Computed values

| Formula | Space group | Theory | K$_0$ [GPa] |
|---|---|---|---|
| MoBa$_2$O$_3$F$_4$ | Cc | r2SCAN | 64 |
| Rb$_2$Co(H$_2$P$_2$O$_7$)$_2$·2H$_2$O | P-1 | r2SCAN+U | 24 |